In2Ga2Al2Sb5As in P1 was studied in DFT-LDA, where its enthalpy of formation equals -0.17 eV per atom.